Computed values

| Compound | Space group | Case | Functional | Remark | Result |
|---|---|---|---|---|---|
| titanium | #194 | freestanding 1.78-nm-thick (10-11)-oriented thin film, 16 atomic layers thick, both Ti surface layers 0.37 Å above the subsurface layer as cut, current in the [11-2-3] direction at 300 K | RPBE on rescaled r2SCAN geometries | not checked against measurements; functionals differ widely on its moments | ballistic conductance per width (Fermi level shifted by -0.2 eV) 8.00 G₀/nm; ballistic conductance per width (Fermi level shifted by -0.1 eV) 8.52 G₀/nm; ballistic conductance per width (Fermi level shifted by +0.1 eV) 9.85 G₀/nm; ballistic conductance per width (Fermi level shifted by +0.2 eV) 10.1 G₀/nm |
| iridium | #225 | random substitution of iridium by hafnium, 2.9 defects per 100 lattice sites | LDA on PBEsol geometries | - | density of states at the Fermi level 0.87 states/(eV atom) |
| B_Si with additional H near the SiO2/Si(001) interface of model 3 | - | at a depth of 3.5 Å in the Si from interface 1 | HSE06 | one site in one model; this method missed its lab check | transition level above valence band of Si (0/-1) 1.00 eV |
| OH- and H-passivated Si(100)-2×1 (one of each per dimer, OH lining one side of the row and H the other) | - | C atom (in a molecule with no bond to the surface; bonded to N and 2 C; C-N 1.36 Å, C-C 1.39 to 1.41 Å) of intact adsorbed benzotriazole, adsorbed at a surface density of 0.85 × 10¹⁴ per cm² | HSE06 ΔSCF on r2SCAN+rVV10 geometries | not checked against measurements; the surface is metastable, as it has a lower form | core-level C 1s binding-energy shift (relative to C bonded to N and 2 C in gaseous benzotriazole, 1.36, 1.39 and 1.41 Å from its heavy neighbours) -0.55 eV |
| amorphous In-Ga-Zn oxide (In:Ga:Zn = 10:1:1) | - | O atom (neighbours In at 2.13 Å (which has 5 O), In at 2.14 Å (5 O), In at 2.29 Å (5 O), In at 2.29 Å (5 O); 2.79 Å from the defect) at an O vacancy (charge +2; the missing O was bonded to 3 In and 1 Zn; nearest metals In at 2.0 Å, Zn at 2.2 Å, In at 2.2 Å, In at 2.9 Å and Zn at 3.1 Å), 1 eV broadening, energy scale calibrated to ZnO's measured peak | LAK with a full core hole on r2SCAN geometries | not checked against measurements; a learned potential made the glass; includes a lasting rearrangement of the glass | peak cross-section of the O K-edge absorption (1st of 3 peaks) 1.14 Mb; peak cross-section of the O K-edge absorption (2nd of 3 peaks) 0.80 Mb; peak cross-section of the O K-edge absorption (3rd of 3 peaks) 0.40 Mb |
| amorphous In-Zn oxide (In:Zn = 1:1) | - | Zn atom (bonded to 5 O; 3.34 Å from the defect) at interstitial H (charge -1; as a hydroxyl; nearest metals Zn at 2.3 Å, Zn at 2.5 Å, In at 2.8 Å, Zn at 3.3 Å and In at 3.3 Å) | r2SCAN | such values missed their lab check; a learned potential made the glass; it may ionize in a larger cell; metals trap two of the electrons, and in HSE06 such forms are almost never as stable as charge +1 | quadrupole coupling C_Q of ⁶⁷Zn 19.3 MHz; field-gradient asymmetry η 0.20 |
| decomposition of CH3CH(CH3)NCCH3* into CH3CH(CH3)NCCH2* and H* over Ni/Si-terminated NiSi(010) (lattice constants ordered b < a < c) | - | - | optB88-vdW//rev-vdW-DF2 | not checked against measurements | reaction energy (each species adsorbed separately) 0.08 eV |
| encounter complex of CoH(PF3)3 and CH3CH2I en route to the oxidative-addition product CoH(C2H5)I(PF3)3 in the gas phase | - | 2S+1 = 1 | ωB97X-D3(BJ) | - | entropy at 298 K and 1 bar relative to the separated reactants -185.9 J/(mol K); total Hirshfeld charge on the first reactant's atoms -0.26 e |